Relaxed structures from a DFT study of the etch step (*C)2(*CH)CH + HCl(g) → (*C)2CHCl + *CH2 (HCl breaking the C-C dimer bond) on diamond(100)-(2×1), with one H on each dimer atom

They can include metastable forms, forms that only their symmetry keeps from distorting, and reference structures, such as a clean host or a free molecule. Many lattices were held, and may come from another functional. Learned potentials proposed many of the starting structures, and made any amorphous part.

A slab (128 C, 1 Cl and 33 H atoms), relaxed in r2SCAN+rVV10 with the first 64 atoms held:
162
Lattice="10.0616 0 0 0 10.0616 0 0 0 25" pbc="T T F"
H 0 0.053 6.001
H 2.515 0.054 6
H 5.031 0.055 6
H 7.546 0.054 6
H 0 2.539 6.028
H 2.516 2.54 6.028
H 5.031 2.541 6.029
H 7.546 2.54 6.028
H 0 5.085 6
H 2.516 5.085 6
H 5.031 5.085 6.001
H 7.546 5.085 6
H 0 7.57 6.028
H 2.517 7.57 6.029
H 5.031 7.57 6.028
H 7.544 7.57 6.029
C 0 0.473 7.012
C 2.515 0.473 7.011
C 5.031 0.474 7.012
C 7.546 0.473 7.011
C 0 2.096 7.029
C 2.515 2.097 7.029
C 5.031 2.097 7.03
C 7.546 2.097 7.029
C 0 5.504 7.012
C 2.515 5.504 7.012
C 5.031 5.504 7.012
C 7.546 5.504 7.012
C 0 7.127 7.03
C 2.516 7.127 7.03
C 5.031 7.127 7.029
C 7.546 7.127 7.03
C 1.258 0.11 7.818
C 3.773 0.11 7.818
C 6.288 0.11 7.818
C 8.804 0.11 7.818
C 1.258 2.446 7.843
C 3.773 2.446 7.844
C 6.289 2.446 7.844
C 8.804 2.446 7.843
C 1.258 5.141 7.818
C 3.773 5.141 7.819
C 6.288 5.141 7.819
C 8.804 5.141 7.818
C 1.258 7.477 7.843
C 3.774 7.477 7.843
C 6.288 7.477 7.843
C 8.804 7.477 7.843
C 1.258 3.808 8.638
C 3.773 3.808 8.638
C 6.289 3.808 8.638
C 8.804 3.808 8.638
C 1.258 8.839 8.638
C 3.773 8.839 8.638
C 6.288 8.839 8.638
C 8.804 8.839 8.638
C 1.258 1.258 8.823
C 3.773 1.258 8.823
C 6.288 1.258 8.823
C 8.804 1.258 8.823
C 1.258 6.289 8.823
C 3.773 6.289 8.824
C 6.288 6.289 8.824
C 8.804 6.289 8.823
C 0.003 3.807 9.56
C 2.515 3.809 9.564
C 5.028 3.807 9.56
C 7.546 3.807 9.559
C 2.516 8.839 9.565
C 5.033 8.839 9.567
C 7.546 8.84 9.562
C 10.06 8.839 9.567
C 0.002 1.263 9.672
C 2.515 1.261 9.676
C 5.029 1.263 9.672
C 7.546 1.263 9.67
C 2.516 6.292 9.677
C 5.033 6.292 9.678
C 7.546 6.291 9.674
C 10.059 6.293 9.678
C 0.002 2.556 10.454
C 2.515 2.556 10.456
C 5.029 2.556 10.454
C 7.546 2.556 10.453
C 2.515 7.587 10.461
C 5.037 7.587 10.47
C 7.546 7.587 10.462
C 10.055 7.587 10.47
C 0.005 0.01 10.564
C 2.515 0.008 10.571
C 5.026 0.01 10.564
C 7.546 0.011 10.561
C 0.005 5.036 10.564
C 2.515 5.041 10.571
C 5.026 5.036 10.564
C 7.546 5.035 10.561
C 1.259 2.559 11.308
C 3.772 2.559 11.308
C 6.287 2.559 11.303
C 8.806 2.558 11.303
C 1.256 7.589 11.316
C 3.775 7.589 11.317
C 6.31 7.589 11.327
C 8.782 7.589 11.328
C 1.258 0.01 11.498
C 3.772 0.01 11.497
C 6.281 0.026 11.474
C 8.812 0.026 11.474
C 1.258 5.04 11.497
C 3.772 5.04 11.497
C 6.28 5.022 11.474
C 8.812 5.023 11.475
C 1.258 1.373 12.289
C 3.772 1.373 12.289
C 6.286 1.375 12.283
C 8.807 1.376 12.282
C 1.258 3.707 12.313
C 3.772 3.707 12.313
C 6.286 3.703 12.307
C 8.807 3.703 12.307
C 1.255 6.403 12.297
C 3.774 6.403 12.297
C 6.287 6.38 12.292
C 8.807 6.38 12.293
C 1.255 8.738 12.321
C 3.774 8.738 12.321
C 6.287 8.761 12.319
C 8.807 8.761 12.32
C 0 1.724 13.102
C 2.515 1.723 13.105
C 5.03 1.724 13.102
C 7.547 1.722 13.096
C 0 3.345 13.119
C 2.515 3.345 13.122
C 5.031 3.345 13.119
C 7.547 3.343 13.113
C 7.546 6.447 13.095
C 2.515 6.754 13.112
C 5.034 6.752 13.117
C 10.059 6.753 13.119
C 2.515 8.376 13.128
C 5.034 8.378 13.135
C 10.06 8.377 13.137
C 7.545 8.688 13.117
H 7.574 7.544 13.777
H 2.514 1.283 14.108
H 5.034 1.285 14.105
H 7.549 1.291 14.103
H 10.057 1.283 14.105
H 2.514 3.764 14.133
H 5.035 3.765 14.13
H 7.549 3.751 14.13
H 10.057 3.768 14.129
H 7.552 5.965 14.081
H 2.513 6.317 14.116
H 5.042 6.326 14.125
H 10.042 6.342 14.133
H 2.513 8.79 14.141
H 7.555 9.113 14.129
H 5.039 8.78 14.152
H 10.045 8.764 14.16
Cl 7.976 7.538 15.996

A slab (128 C, 1 Cl and 33 H atoms), relaxed in r2SCAN+rVV10 with the first 64 atoms held:
162
Lattice="10.0616 0 0 0 10.0616 0 0 0 25" pbc="T T F"
H 0 0.053 6.001
H 2.515 0.054 6
H 5.031 0.055 6
H 7.546 0.054 6
H 0 2.539 6.028
H 2.516 2.54 6.028
H 5.031 2.541 6.029
H 7.546 2.54 6.028
H 0 5.085 6
H 2.516 5.085 6
H 5.031 5.085 6.001
H 7.546 5.085 6
H 0 7.57 6.028
H 2.517 7.57 6.029
H 5.031 7.57 6.028
H 7.544 7.57 6.029
C 0 0.473 7.012
C 2.515 0.473 7.011
C 5.031 0.474 7.012
C 7.546 0.473 7.011
C 0 2.096 7.029
C 2.515 2.097 7.029
C 5.031 2.097 7.03
C 7.546 2.097 7.029
C 0 5.504 7.012
C 2.515 5.504 7.012
C 5.031 5.504 7.012
C 7.546 5.504 7.012
C 0 7.127 7.03
C 2.516 7.127 7.03
C 5.031 7.127 7.029
C 7.546 7.127 7.03
C 1.258 0.11 7.818
C 3.773 0.11 7.818
C 6.288 0.11 7.818
C 8.804 0.11 7.818
C 1.258 2.446 7.843
C 3.773 2.446 7.844
C 6.289 2.446 7.844
C 8.804 2.446 7.843
C 1.258 5.141 7.818
C 3.773 5.141 7.819
C 6.288 5.141 7.819
C 8.804 5.141 7.818
C 1.258 7.477 7.843
C 3.774 7.477 7.843
C 6.288 7.477 7.843
C 8.804 7.477 7.843
C 1.258 3.808 8.638
C 3.773 3.808 8.638
C 6.289 3.808 8.638
C 8.804 3.808 8.638
C 1.258 8.839 8.638
C 3.773 8.839 8.638
C 6.288 8.839 8.638
C 8.804 8.839 8.638
C 1.258 1.258 8.823
C 3.773 1.258 8.823
C 6.288 1.258 8.823
C 8.804 1.258 8.823
C 1.258 6.289 8.823
C 3.773 6.289 8.824
C 6.288 6.289 8.824
C 8.804 6.289 8.823
C 0 3.809 9.563
C 2.515 3.809 9.563
C 5.031 3.809 9.564
C 7.546 3.809 9.563
C 0 8.84 9.563
C 2.516 8.84 9.563
C 5.031 8.84 9.563
C 7.546 8.84 9.563
C 0 1.261 9.675
C 2.515 1.261 9.675
C 5.031 1.261 9.675
C 7.546 1.261 9.675
C 0 6.292 9.675
C 2.515 6.292 9.675
C 5.031 6.292 9.676
C 7.546 6.292 9.675
C 0 2.556 10.457
C 2.515 2.556 10.457
C 5.031 2.556 10.457
C 7.546 2.556 10.457
C 0 7.587 10.456
C 2.515 7.587 10.456
C 5.031 7.587 10.457
C 7.546 7.587 10.456
C 0 0.009 10.569
C 2.515 0.009 10.569
C 5.031 0.009 10.569
C 7.546 0.009 10.569
C 0 5.039 10.568
C 2.515 5.04 10.569
C 5.031 5.039 10.569
C 7.547 5.039 10.568
C 1.258 2.559 11.308
C 3.773 2.559 11.308
C 6.289 2.559 11.309
C 8.804 2.559 11.308
C 1.258 7.59 11.308
C 3.773 7.59 11.308
C 6.288 7.589 11.308
C 8.804 7.59 11.307
C 1.258 0.01 11.494
C 3.773 0.01 11.494
C 6.289 0.01 11.495
C 8.804 0.01 11.494
C 1.258 5.04 11.494
C 3.773 5.04 11.494
C 6.289 5.04 11.494
C 8.804 5.04 11.494
C 1.258 1.372 12.289
C 3.773 1.372 12.289
C 6.289 1.372 12.29
C 8.804 1.372 12.29
C 1.258 3.708 12.313
C 3.773 3.708 12.313
C 6.289 3.708 12.313
C 8.804 3.708 12.313
C 1.258 6.402 12.289
C 3.772 6.403 12.287
C 6.289 6.401 12.287
C 8.805 6.402 12.287
C 1.257 8.739 12.313
C 3.772 8.739 12.312
C 6.289 8.739 12.313
C 8.805 8.738 12.312
C 0 1.723 13.103
C 2.516 1.723 13.103
C 5.031 1.723 13.103
C 7.547 1.724 13.103
C 0.001 3.346 13.119
C 2.516 3.346 13.12
C 5.031 3.346 13.12
C 7.547 3.347 13.12
C 0 6.753 13.103
C 2.515 6.754 13.103
C 5.03 6.751 13.1
C 7.547 6.75 13.1
C 0 8.376 13.12
C 2.515 8.376 13.119
C 5.031 8.376 13.118
C 7.547 8.375 13.118
H 0.001 1.282 14.107
H 2.516 1.282 14.108
H 5.03 1.284 14.108
H 7.547 1.285 14.108
H 0.001 3.766 14.132
H 2.516 3.765 14.132
H 5.031 3.767 14.133
H 7.546 3.768 14.133
H 0 6.312 14.107
H 2.518 6.313 14.107
H 5.021 6.298 14.099
H 7.557 6.296 14.099
H 0 8.796 14.133
H 2.515 8.796 14.132
H 5.024 8.806 14.13
H 7.554 8.805 14.129
H 6.314 7.468 15.517
Cl 6.312 7.132 16.754

A slab (128 C, 1 Cl and 33 H atoms), relaxed in r2SCAN+rVV10 with the first 64 atoms held:
162
Lattice="10.0616 0 0 0 10.0616 0 0 0 25" pbc="T T F"
H 0 0.053 6.001
H 2.515 0.054 6
H 5.031 0.055 6
H 7.546 0.054 6
H 0 2.539 6.028
H 2.516 2.54 6.028
H 5.031 2.541 6.029
H 7.546 2.54 6.028
H 0 5.085 6
H 2.516 5.085 6
H 5.031 5.085 6.001
H 7.546 5.085 6
H 0 7.57 6.028
H 2.517 7.57 6.029
H 5.031 7.57 6.028
H 7.544 7.57 6.029
C 0 0.473 7.012
C 2.515 0.473 7.011
C 5.031 0.474 7.012
C 7.546 0.473 7.011
C 0 2.096 7.029
C 2.515 2.097 7.029
C 5.031 2.097 7.03
C 7.546 2.097 7.029
C 0 5.504 7.012
C 2.515 5.504 7.012
C 5.031 5.504 7.012
C 7.546 5.504 7.012
C 0 7.127 7.03
C 2.516 7.127 7.03
C 5.031 7.127 7.029
C 7.546 7.127 7.03
C 1.258 0.11 7.818
C 3.773 0.11 7.818
C 6.288 0.11 7.818
C 8.804 0.11 7.818
C 1.258 2.446 7.843
C 3.773 2.446 7.844
C 6.289 2.446 7.844
C 8.804 2.446 7.843
C 1.258 5.141 7.818
C 3.773 5.141 7.819
C 6.288 5.141 7.819
C 8.804 5.141 7.818
C 1.258 7.477 7.843
C 3.774 7.477 7.843
C 6.288 7.477 7.843
C 8.804 7.477 7.843
C 1.258 3.808 8.638
C 3.773 3.808 8.638
C 6.289 3.808 8.638
C 8.804 3.808 8.638
C 1.258 8.839 8.638
C 3.773 8.839 8.638
C 6.288 8.839 8.638
C 8.804 8.839 8.638
C 1.258 1.258 8.823
C 3.773 1.258 8.823
C 6.288 1.258 8.823
C 8.804 1.258 8.823
C 1.258 6.289 8.823
C 3.773 6.289 8.824
C 6.288 6.289 8.824
C 8.804 6.289 8.823
C 0 3.809 9.563
C 2.515 3.809 9.564
C 5.031 3.809 9.564
C 7.546 3.809 9.564
C 0 8.84 9.563
C 2.515 8.84 9.563
C 5.031 8.84 9.563
C 7.546 8.84 9.563
C 0 1.261 9.675
C 2.515 1.261 9.675
C 5.031 1.261 9.675
C 7.546 1.261 9.675
C 0 6.292 9.675
C 2.515 6.292 9.675
C 5.031 6.292 9.676
C 7.546 6.292 9.675
C 0 2.556 10.457
C 2.515 2.556 10.457
C 5.031 2.556 10.457
C 7.546 2.556 10.457
C 0 7.587 10.456
C 2.515 7.587 10.456
C 5.031 7.587 10.457
C 7.546 7.587 10.456
C 0 0.009 10.568
C 2.515 0.009 10.568
C 5.031 0.009 10.568
C 7.546 0.009 10.568
C 0 5.039 10.569
C 2.515 5.04 10.569
C 5.031 5.04 10.57
C 7.546 5.04 10.569
C 1.258 2.558 11.308
C 3.773 2.559 11.308
C 6.289 2.559 11.309
C 8.804 2.558 11.309
C 1.258 7.59 11.308
C 3.773 7.59 11.308
C 6.288 7.59 11.308
C 8.804 7.59 11.308
C 1.258 0.01 11.493
C 3.773 0.01 11.493
C 6.289 0.011 11.493
C 8.804 0.01 11.493
C 1.258 5.04 11.495
C 3.773 5.04 11.495
C 6.289 5.04 11.495
C 8.804 5.04 11.495
C 1.258 1.371 12.289
C 3.773 1.371 12.289
C 6.289 1.371 12.289
C 8.804 1.371 12.289
C 1.258 3.707 12.313
C 3.773 3.707 12.313
C 6.289 3.707 12.314
C 8.804 3.707 12.314
C 1.258 6.403 12.289
C 3.772 6.403 12.289
C 6.288 6.403 12.29
C 8.805 6.403 12.289
C 1.258 8.739 12.311
C 3.772 8.739 12.31
C 6.288 8.741 12.311
C 8.805 8.739 12.31
C 0.001 1.722 13.103
C 2.516 1.722 13.103
C 5.031 1.721 13.103
C 7.547 1.721 13.104
C 0.001 3.345 13.12
C 2.516 3.345 13.12
C 5.031 3.344 13.12
C 7.547 3.344 13.121
C 0.001 6.755 13.103
C 2.515 6.755 13.103
C 5.03 6.755 13.103
C 7.547 6.755 13.102
C 0.001 8.378 13.119
C 2.515 8.377 13.118
C 5.03 8.381 13.117
C 7.547 8.38 13.117
H 0.001 1.281 14.107
H 2.516 1.281 14.107
H 5.032 1.28 14.107
H 7.545 1.279 14.108
H 0.002 3.765 14.132
H 2.516 3.764 14.133
H 5.029 3.762 14.134
H 7.548 3.762 14.134
H 0 6.315 14.108
H 2.514 6.314 14.107
H 5.024 6.307 14.105
H 7.553 6.303 14.104
H 0.003 8.799 14.131
H 2.515 8.799 14.13
H 5.02 8.814 14.124
H 7.557 8.815 14.124
H 6.338 7.635 15.532
Cl 6.251 7.969 16.766

A slab (128 C, 1 Cl and 33 H atoms), relaxed in r2SCAN+rVV10 with the first 64 atoms held:
162
Lattice="10.0616 0 0 0 10.0616 0 0 0 25" pbc="T T F"
H 0 0.053 6.001
H 2.515 0.054 6
H 5.031 0.055 6
H 7.546 0.054 6
H 0 2.539 6.028
H 2.516 2.54 6.028
H 5.031 2.541 6.029
H 7.546 2.54 6.028
H 0 5.085 6
H 2.516 5.085 6
H 5.031 5.085 6.001
H 7.546 5.085 6
H 0 7.57 6.028
H 2.517 7.57 6.029
H 5.031 7.57 6.028
H 7.544 7.57 6.029
C 0 0.473 7.012
C 2.515 0.473 7.012
C 5.031 0.474 7.012
C 7.546 0.473 7.012
C 0 2.096 7.029
C 2.516 2.097 7.029
C 5.031 2.097 7.03
C 7.546 2.097 7.029
C 0 5.504 7.012
C 2.516 5.504 7.012
C 5.031 5.504 7.012
C 7.546 5.504 7.012
C 0 7.127 7.03
C 2.516 7.127 7.03
C 5.031 7.127 7.029
C 7.546 7.127 7.03
C 1.258 0.11 7.818
C 3.773 0.11 7.818
C 6.288 0.11 7.818
C 8.804 0.11 7.818
C 1.258 2.446 7.843
C 3.773 2.446 7.844
C 6.289 2.446 7.844
C 8.804 2.446 7.843
C 1.258 5.141 7.818
C 3.773 5.141 7.819
C 6.288 5.141 7.819
C 8.804 5.141 7.818
C 1.258 7.477 7.843
C 3.774 7.477 7.843
C 6.288 7.477 7.843
C 8.804 7.477 7.843
C 1.258 3.808 8.638
C 3.773 3.808 8.638
C 6.289 3.808 8.638
C 8.804 3.808 8.638
C 1.258 8.839 8.638
C 3.774 8.839 8.638
C 6.288 8.839 8.638
C 8.804 8.839 8.638
C 1.258 1.258 8.823
C 3.773 1.258 8.823
C 6.288 1.258 8.823
C 8.804 1.258 8.823
C 1.258 6.289 8.823
C 3.774 6.289 8.824
C 6.288 6.289 8.824
C 8.804 6.289 8.823
C 0.005 3.808 9.556
C 2.516 3.808 9.562
C 5.026 3.808 9.556
C 7.546 3.808 9.557
C 2.516 8.838 9.564
C 5.036 8.837 9.571
C 7.546 8.838 9.57
C 10.057 8.837 9.57
C 0.004 1.262 9.669
C 2.515 1.26 9.675
C 5.027 1.262 9.67
C 7.546 1.261 9.671
C 2.516 6.291 9.674
C 5.035 6.295 9.681
C 7.546 6.294 9.68
C 10.057 6.294 9.68
C 0.005 2.556 10.448
C 5.026 2.556 10.449
C 7.546 2.557 10.449
C 2.515 2.555 10.455
C 2.516 7.585 10.457
C 5.046 7.587 10.484
C 7.546 7.587 10.482
C 10.047 7.587 10.483
C 0.007 0.012 10.56
C 2.516 0.007 10.57
C 5.024 0.012 10.561
C 7.546 0.01 10.564
C 0.007 5.032 10.554
C 2.516 5.038 10.567
C 5.024 5.032 10.554
C 7.547 5.034 10.556
C 1.259 2.557 11.305
C 3.772 2.558 11.305
C 6.283 2.562 11.295
C 8.81 2.562 11.294
C 1.256 7.586 11.313
C 3.775 7.586 11.313
C 6.329 7.584 11.371
C 8.763 7.584 11.371
C 1.259 0.008 11.494
C 3.772 0.008 11.495
C 6.267 0.024 11.474
C 8.825 0.024 11.474
C 1.26 5.038 11.489
C 3.771 5.038 11.489
C 6.267 5.027 11.463
C 8.826 5.027 11.463
C 1.259 1.371 12.288
C 3.772 1.371 12.288
C 6.28 1.384 12.274
C 8.813 1.384 12.274
C 1.26 3.707 12.308
C 3.772 3.707 12.308
C 6.281 3.71 12.292
C 8.812 3.71 12.292
C 6.29 6.347 12.298
C 8.803 6.347 12.297
C 1.258 6.397 12.29
C 3.773 6.397 12.29
C 1.259 8.733 12.315
C 3.772 8.733 12.315
C 8.813 8.774 12.35
C 6.28 8.774 12.35
C 0.001 1.727 13.098
C 2.516 1.723 13.102
C 5.03 1.727 13.098
C 7.547 1.767 13.078
C 0.001 3.349 13.111
C 2.516 3.345 13.116
C 5.031 3.349 13.112
C 7.547 3.343 13.084
C 0 6.737 13.109
C 2.515 6.748 13.104
C 5.031 6.736 13.109
C 0.01 8.37 13.135
C 2.516 8.371 13.121
C 5.022 8.37 13.135
C 7.547 6.275 13.152
C 7.547 9.011 13.187
H 7.547 10.052 13.367
H 7.547 5.351 13.715
H 7.546 7.008 13.93
H 2.516 1.282 14.106
H 5.041 1.282 14.101
H 10.053 1.282 14.101
H 7.547 1.417 14.117
H 7.547 3.698 14.117
H 2.516 3.767 14.128
H 5.036 3.774 14.122
H 10.057 3.774 14.121
H 0.013 6.306 14.117
H 2.515 6.307 14.108
H 5.017 6.306 14.117
H 2.515 8.791 14.134
H 0.038 8.772 14.151
H 4.995 8.772 14.151
Cl 7.548 8.707 15.038
